DFT results

Formula	Space group	Case	Functional	Result
CsK2TlCl4	P2/m	+1.5% biaxial strain in the (010) plane	TASK	median optical transition energy 12.32 eV
Pt₃CuAl₄	Pmmm, no. 47	-	DFT (PBEsol)	volume per atom 14.0 Å³ per atom